Calculated properties

Cu₃Ti (space group Fm-3m, No. 225) by r2SCAN meta-GGA → formation enthalpy -0.07 eV per atom
MoTaWZr (space group F-43m, No. 216) by DFT (PBEsol) → average DOS within approximately ±0.2 eV of the Fermi level 1.133 states/eV per atom, average vF 5.516 10⁵ m/s, Hill shear modulus 54.83 GPa, isotropic Young's modulus in the Voigt–Reuss–Hill (VRH) scheme 151.3 GPa, c11 304.0 GPa, c12 163.3 GPa
CrAu3 (space group Pm-3m) by AM05 → total magnetic moment per atom 1.12 μB per atom
GeRu₃Si₂ (space group P4/mmm, No. 123) by PET-MAD-S 1.6 (machine-learned potential) (remark: without LO-TO splitting) → top zone-centre optical mode 419 1/cm
In4Al2As3Bi3 (space group P3m1) by PET-OMat-S (machine-learned potential) → bulk modulus B 38 GPa
rutile-type zirconium dioxide (space group P4₂/mnm, No. 136) by HSE06 hybrid DFT → calculated Eg 5.22 eV [measured: ZrO2 (phase not stated): band gap = 5.8 eV]
CaPdCuP2 (space group I-4m2) by DFT-LDA → formation enthalpy -0.81 eV per atom
Br₅CrLi₂O (space group Cm, No. 8) by r2SCAN meta-GGA (remark: without LO-TO splitting) → top zone-centre optical mode 1083 1/cm